Simulation summary

compound, space group, case, method, remark, result
Ni3Si, Pm-3m, "I migration by the interstitial mechanism, at rest I takes a site of Si and pushes that atom out, under 1 bar of I2, as if the solution stayed dilute and no compound formed", r2SCAN + harmonic transition-state theory, "not checked against measurements; the lowest interstitial has a host atom off its site, which may take a high barrier to reach; the whole cell distorts with the interstitial, so it may depend much on the cell's size; the small cell strains the interstitial, raising its energy; the small cell strains the saddle, raising its energy; one saddle of the network is mostly a move of host atoms, with an assumed prefactor; a lower path may have been missed; reaching this path from the most stable site may cost more", log₁₀[Φ/(atoms m⁻¹ s⁻¹)] at 100 °C -117.9; log₁₀[Φ/(atoms m⁻¹ s⁻¹)] at 400 °C -57.7; log₁₀[Φ/(atoms m⁻¹ s⁻¹)] at 800 °C -29.6
amorphous InGaZnO4 of low density (5.53 g/cm³), -, "Ga atom (bonded to 4 O; 3.34 Å from the defect) at two interstitial H from a split H2 (charge 0; as one H on metal and a hydroxyl; the metals nearest to either H are Zn at 1.7 Å, Zn at 1.7 Å, Zn at 2.3 Å, Ga at 2.4 Å and Ga at 2.6 Å)", r²SCAN, such values missed their lab check; a learned potential made the glass, ⁷¹Ga quadrupolar coupling constant C_Q 16.7 MHz; asymmetry parameter of the nuclear quadrupole interaction 0.89
amorphous In-Ga-Zn oxide (In:Ga:Zn = 1:3:6), -, "O atom (neighbours Ga at 1.77 Å (which has 4 O), Ga at 1.91 Å (4 O), Zn at 2.07 Å (4 O); 2.45 Å from the defect) at interstitial H (charge -1; as H on metal; nearest metals Zn at 1.7 Å, Ga at 1.7 Å, Zn at 2.5 Å, Zn at 2.9 Å and Zn at 3.1 Å)", LAK on r2SCAN geometries, "such values missed their lab check; a learned potential made the glass; usually not the lowest form at this charge; the sign means little, as η is near 1", nuclear quadrupole coupling constant C_Q of ¹⁷O -3.99 MHz; asymmetry parameter of the nuclear quadrupole interaction 0.87
aqueous cleavage of the Si-Si bond of Si(NH2)3-SiH3 (a cluster model of silicon-rich nitride) by HF2⁻, -, "3 added explicit waters, c(etchant) = 1 mol/L, along the associative path", ωB97M-V/SMD//B3LYP-D4, "this method missed its lab check; the change with temperature is unreliable; probably overstates the barrier, as another protonated group would leave first; a lower path may exist", Gibbs free energy of activation ΔG‡ at 80 °C for the greatest climb from the reactants or any previously reached minimum 62.3 kJ mol⁻¹; decadic logarithm of the Eyring–Polanyi rate per bond in s⁻¹ at 80 °C with etchant at 1 mol dm⁻³ 3.7
BN, F-43m, "C on N's site next to O on N's site, charge +1, spin 1/2, about C1 symmetry, nucleus: B with 1 C at 1.53 Å, 2 N at 1.53 to 1.54 Å and 1 O at 1.67 Å, 1.53 Å from the atom with the most spin", DD-PBE0 on HSE06 geometries, -, isotropic component of the boron-11 hyperfine interaction -15.1 MHz; axial part b of the boron-11 hyperfine tensor (where A∥ = a + 2b) 1.86 MHz; e²qQ/h for ¹¹B 3.01 MHz; Voronoi spin population of the atom 0.001 electrons
Ru, Fm-3m, "compression ∥ [111], all other σij = 0", GGA-PBEsol, past the first instability in r2SCAN, true stress in compression at 6% strain 45.0 GPa; true stress in compression at 8% strain 61.6 GPa; true stress in compression at 10% strain 77.6 GPa; true stress in compression at 12% strain 91.7 GPa; true stress in compression at 14% strain 100.5 GPa; true stress in compression at 14.6% strain 100.9 GPa
zinc-blende GaAs, F-43m, "antisite gallium on the arsenic sublattice neighboring boron replacing gallium, charge +1, spin 1/2, about Cs symmetry, nucleus: Ga with 3 As at 2.44 to 2.47 Å and 1 Ga at 2.57 Å, 2.57 Å from the atom with the most spin, mean of 2 alike", PBEsol on HSE06 geometries, probably depends on the cell's size; the isotropic part lacks core polarization, isotropic hf interaction constant a of ⁶⁹Ga 231 MHz; axial hyperfine coupling constant b of ⁶⁹Ga (with A∥ = a + 2b) 30.3 MHz
In-Zn-O in the amorphous phase (In:Zn at. ratio 5:1), -, "O atom (neighbours Zn at 2.07 Å (which has 5 O), In at 2.08 Å (5 O), In at 2.10 Å (6 O), In at 2.20 Å (6 O)), quenched, defect-free, sample ID 1, 1 eV broadening applied, energy calibrant: measured ZnO peak", r2SCAN with a full core hole, not checked against measurements; a learned potential made the glass, cross section at the 1st of 2 maxima in the O K-edge NEXAFS spectrum 0.91 Mb; O K-edge absorption cross section at the 2nd of 2 peaks 0.73 Mb
cleavage of RuCl4* into RuCl3* + Cl* on a RuAl(100) slab terminated by Al and pre-covered by 6.5 CH3 per nm², -, supercell area of 1.07 nm², rev-vdW-DF2, "this method missed its lab check on clean surfaces' barriers; the layer rearranges into a higher form than its reference, and a lower one may exist", "Ea from the adsorbed reactant 0.31 eV; energy of the activated complex relative to the reactant in the gas phase -2.41 eV; transition-state destabilisation relative to the clean surface, both energies referenced to the gas (positive = less stable) 3.90 eV"
In-Zn-O in the amorphous phase (In:Zn at. ratio 1:1), -, "O atom (bonded to 3 In; to 3 In and 1 Zn without the defect; 2.59 Å from the defect) at an O vacancy (charge +2; the missing O was bonded to 1 In and 2 Zn; nearest metals Zn at 2.1 Å, Zn at 2.1 Å, In at 2.5 Å, In at 3.4 Å and Zn at 3.5 Å)", r²SCAN, "not checked against measurements; a learned potential made the glass; without the cell's charged background, about 0.2 eV higher per unit of positive charge; with the core hole its sign may differ", "initial-state oxygen 1s core-electron binding energy minus its mean value in the film without defects 0.00 eV; ΔEB(O 1s, initial state) with respect to the same site in the defect-free cell -0.06 eV"
atomic H on CH2CHCH2-precovered Mo(321) (2.7 CH2CHCH2/nm²), -, supercell area of 1.11 nm², rev-vdW-DF2, -, minimum bond length from adsorbed-species hydrogen to surface molybdenum 1.92 Å
"Hf0.5Zr0.5O2 + 3.12 at.% Be (cation basis), orthorhombic Pbca, antipolar, with 1.56% of O sites empty to balance the dopant charge", -, "-2% biaxial strain relative to the polar phase's (001) plane, lowest-energy orientation for this phase, one Zr16Hf15BeO63 SQS cell", r2SCAN+rVV10, -, average Bader charge of Be 1.76 e; average Bader charge of Hf 2.73 e; average Bader charge of Zr 2.69 e; average Bader charge of O -1.36 e
ScAl, Pm-3m, gallium replacing scandium, r²SCAN, not checked against measurements, solution energy of Ga relative to bulk Ga and bulk Sc 1.19 eV
monoclinic HfO2, -, "yttrium replacing hafnium neighboring niobium replacing hafnium, charge +1, spin 1/2, about C1 symmetry, nucleus: Hf with 7 O at 2.03 to 2.29 Å, 2.14 Å from the atom with the most spin", r2SCAN on HSE06 geometries, -, Voronoi spin population of the atom -0.014 electrons
TiB2, P6/mmm, interstitial rhodium (Rh_i) diffusion, r²SCAN, not checked against measurements, "migration energy in the (001) plane 0.74 eV; migration barrier in all three dimensions 2.30 eV; energy of the true interstitial relative to the lowest-energy configuration, in which it occupies a host site 0.41 eV; diffusion barrier between interstitial sites, excluding paths that rest on a host atom's site 0.34 eV"
OH⁻ attack on cluster-modeled low-k organosilicate (Si(CH3)F2-OSiH3) in water with Si-O bond rupture, -, "3 added explicit waters, c(etchant) = 1 mol/L, along the associative path", ωB97M-V/SMD//B3LYP-D4, this method missed its lab check; the change with temperature is unreliable, Gibbs free energy of activation ΔG‡ at 80 °C for the greatest climb from the reactants or any previously reached minimum 51.7 kJ mol⁻¹; decadic logarithm of the Eyring–Polanyi rate per bond in s⁻¹ at 80 °C with etchant at 1 mol dm⁻³ 5.2
*HCOOH → *CHOH + *O over Ir(100), -, -, rev-vdW-DF2, -, "transition-state O–C bond length for the bond being broken 1.89 Å; rigid-slab imaginary frequency at the first-order saddle point, given as a positive number 362 cm-1; net Bader charge of the adsorbate at the transition state -0.55 e; zero-point energy correction to the forward activation energy -0.03 eV"
(0001)-oriented α-Al2O3 with a hydroxylated surface (15.3 bridging OH sites/nm²), -, "band of the rock of CH3 bonded to Al (mixed with the bend of OH bonded to two Al; antisymmetric Al-C stretch of CH3 bonded to Al; the 3rd highest in wavenumber of 3 such; 7 modes per cell) at the reacting site after the step O-SiMe3* + Al2Me6 → O-Al2Me5* + SiMe4 (earlier: SiMe3(NMe2) binds at O-H and loses NMe2 as HNMe2), 1.4 nm² surface cell", r2SCAN+rVV10, "the product may have lower forms; less sure, as it couples to atoms that were held", share of the assigned vibration in the band 46 %
added boron atom in amorphous WSi2, -, "one supercell, rate-limiting saddle of the lowest-barrier percolating path, Si at 1.96 Å and W at 2.08, 2.13 and 2.18 Å nearby, without ZPE", RPBE on rescaled r2SCAN geometries, not checked against measurements; for H in metallic glasses such barriers are mostly above the measured ones; a learned potential made the glass, "effective permeation barrier per atom, relative to α-rhombohedral B 1.94 eV"
"bare tetragonal SrTiO3(001), TiO2-ended", -, "ordered monolayer of the amine C8H19N (R-NH2 → RNH2*, R = octyl), 4.95 molecules per nm², 3 per cell", BEEF-vdW on rev-vdW-DF2 geometries, this kind of calculation missed its lab check; such changes were mostly too negative, "ΔWF upon coating (vacuum-level offset, band bending not included) -2.87 eV"
atomic B on the Co/Si-terminated CoSi2(110) surface, -, "1.2 B atoms/nm², most stable site", r2SCAN+rVV10 on rescaled rev-vdW-DF2 geometries, the same calculation in rev-vdW-DF2 missed its lab check on pure metals, reaction energy ΔE of BH3(g) → B(ads) + 3/2 H2(g) (ΔE < 0 exothermic) -0.30 eV
amorphous indium gallium zinc oxide with an atomic ratio of In:Ga:Zn = 3:1:1, -, O vacancy (charge +2), r²SCAN, not checked against measurements; a learned potential made the glass; with the core hole its sign may differ; some sites aren't minima in HSE06; some sites include a lasting rearrangement of the glass, "O 1s initial-state core-level shift, 1σ across 34 sites, per-site mean over O within 4 Å of the defect, relative to the same atoms without the defect 0.10 eV"
*CH2CO → *CHCO + *H over Cu(111), -, -, RPBE//rev-vdW-DF2, not checked against measurements, reaction energy with each species adsorbed separately 0.06 eV
GeO2 film on the Ge(001) substrate, -, Ge atom (bonded to 2 O at 1.75 to 2.04 Å and 2 Ge at 2.43 to 2.45 Å; 2.5 Å from the defect's centre; 1.0 Å into the Ge from the interface) at interstitial H (charge +1; 0.1 Å into the amorphous GeO2 from the interface) in a stack, HSE, one small model of the interface, ground-state IAO charge of Ge 0.84 e